Simulation summary

Calculations on P incorporated on the S sublattice (PS) (next to 4 Cd) in ordered Cd0.5Zn0.5S in Pmm2, No. 25 (on 1 of 12 sublattice sites) with hybrid DFT (HSE06) (remark: doubtful) yield a cell spin magnetic moment of 0.500 μB and a highest spin moment of any atom of 0.122 μB.

With DFT-LDA, we obtain for Mn substituting for Cd (site 4 of 5) in Cd5HgTe6 in P1 (1 in 10) a cell spin magnetic moment of 5 μB and a highest spin moment of any atom of 4.668 μB.

Calculations on Ti incorporated on the Nb sublattice (TiNb) in LiNbTe2 in P63/mmc, No. 194 (on 1 of 8 sublattice sites) with hybrid DFT (HSE06) (remark: doubtful) yield a cell spin magnetic moment of 0.500 μB and a highest spin moment of any atom of 0.352 μB.

Calculations on a neutral Mg-on-Ga antisite defect (MgGa) in GaMgS4Y in Imma, No. 74 (simulation box of 28 atoms) with LDA (VWN) (remark: doubtful) yield a cell spin magnetic moment of 0.000 μB and a highest spin moment of any atom of 0.000 μB.